| Crystal | Space group | Case | Functional | Result | observed |
|---|---|---|---|---|---|
| CaMnSi | P4/nmm | neutral Si vacancy, 24-atom cell, from the pure elements | PBEsol | formation energy 3.21 eV | - |
| Ga | - | (010) film, about 12 Å thick | r2SCAN | calculated band gap 0.00 eV | - |
| SiC | #194 | (10-10) face, 12.5 Å film | MACE-MPA-0 (machine-learned potential) | surface energy 1.66 J/m2 | SiC (phase not stated): mean surface energy = 2.8 J/m² (ceramic) |
| Hg2MgS2Se | #156 | (11-20) face, 4.3 Å film | MACE-MPA-0 (machine-learned potential) | surface energy 0.13 J/m2 | - |
| delta′-Ti2N | I41/amd | C substituting for N, 1 in 10 | PBE | substitution energy 1.90 eV | - |
| ordered GaTe0.25Se0.25S0.5 | #6 | - | LDA | calculated band gap 0.86 eV | - |
| TiCs2Cl4Br2 | #44 | (110) face, 6.0 Å film | PBEsol | mean distance to the nearest neighbour 2.635 Å; distance between the film's outermost nuclei 2.988 Å; shortest distance between two atoms 2.327 Å | - |
| NbTi5N6 | #12 | (100) face, 9.0 Å film | PBEsol | calculated band gap 0.00 eV | - |